First-principles data

We ran r2SCAN ΔSCF on an In atom (neighbours O at 2.04, 2.04, 2.06 and 2.06 Å; nearest metal Ga at 3.16 Å; 2.24 Å from the defect) at an O vacancy (charge +2; the missing O was bonded to 2 In and 2 Zn; nearest metals Zn at 2.2 Å, In at 2.2 Å, Zn at 2.6 Å, In at 2.6 Å and Ga at 3.3 Å) in amorphous oxide with a metal composition of In:Ga:Zn = 5:1:6 (remark: not checked against measurements; a learned potential made the glass; without the cell's charged background, about 0.2 eV higher per unit of positive charge) and found that its core-level In 3d binding-energy shift (relative to its element's mean in the defect-free film) is 0.67 eV. We ran LAK on r2SCAN geometries on GaAs (F-43m) with Pb on 3.12% of the Ga sites (6.9×10²⁰ cm⁻³) (periodic array of neutral dopants, at the undoped r2SCAN lattice, no spin-orbit coupling) (remark: not checked against measurements; its carriers are neither clearly free nor bound; the conduction band edge is ill-defined) and found that its shift on doping of the lowest level into which the conduction band edge splits (minority spin) is -0.229 eV, its spectral weight of the lowest level into which the conduction band edge splits (minority spin) is 31 %, its shift on doping of the second-lowest level into which the conduction band edge splits (minority spin) is 0.024 eV and its spectral weight of the second-lowest level into which the conduction band edge splits (minority spin) is 67 %. When Rh(CH3C(O)CHC(CH2)O)(acac)2 adsorbed on Rh(100) (acac: acetylacetonate) is calculated with rev-vdW-DF2 (remark: this method missed its lab check), the formation energy (against Rh(s), CH4(g), H2O(g) and H2(g)) is 12.45 eV. When Cr_In in InAl3As4 in P-43m, cubic (atomically ordered alloy) is calculated with DFT-HSE06 (remark: less sure for a partly filled d or f shell; a charge may not be stable; this method missed its lab check), the transition level above valence band (-1/-2) is 1.95 eV and the transition level below conduction band (-1/-2) is 0.20 eV. We ran DFT-PBEsol on the band of the antisymmetric Si-O stretch of O bonded to two Si (one mode per cell) at the reacting site after the step O-H* + SiMe3(OEt) → O-SiMe2(OEt)* + CH4 on OH-terminated α-cristobalite SiO2(101) with 4.9 single Si-OH groups per nm² (1.6 nm² supercell) (remark: such values missed their lab check in r2SCAN+rVV10; the product may have lower forms) and found that its harmonic wavenumber is 1164 cm-1. When a near-interfacial O vacancy in the Al2O3/GaAs(001) heterostructure (As-terminated substrate) (2.2 Å into the amorphous Al2O3 from interface 1, the upper As-terminated (001) face of GaAs against Al2O3, total charge +1, reaction: H in the O vacancy → the vacancy + H on a nearby anion) is calculated with r2SCAN + harmonic transition-state theory (remark: one path at one site in one model; more than one step, with one saddle converged; only H's modes are counted; no tunnelling; not checked against measurements), the kinetic isotope effect on the forward rate, hydrogen over deuterium (at 125 °C) is 2.0, the kinetic isotope effect on the forward rate, hydrogen over deuterium (at 400 °C) is 1.6, the kinetic isotope effect on the reverse rate, hydrogen over deuterium (at 125 °C) is 4.9 and the kinetic isotope effect on the reverse rate, hydrogen over deuterium (at 400 °C) is 2.7. We ran DFT-HSE06 on Bi on Al's site in InAlP2 in P-4m2 and found that its emission width at 300 K (electron capture at charge +1) is 0.25 eV. When Mg at the Σ7 (321)[-111] symmetric tilt grain boundary in bcc Mo (substituting for Mo, 2.69 solute atoms per nm²) is calculated with LAK + Landauer transport (remark: the same calculation in r2SCAN missed its lab check on pure metals' clean boundaries; may not be converged), the specific resistance added to the clean boundary's is 0.224 fΩ m², the specific resistance is 1.03 fΩ m², the mean electron reflection probability is 54.0 % and the Landauer conductance per area is 0.5269 ×10¹⁵ S/m².